First-principles data

- PdGe2 (space group No. 58): DFT (r2SCAN) density 7.914 g/cm³, mean distance to the nearest neighbour 2.520 Å, lattice constant a 5.921 Å, lattice constant b 6.136 Å, lattice constant c 2.907 Å, mean distance from the Pd site to its 6 nearest neighbours 2.540 Å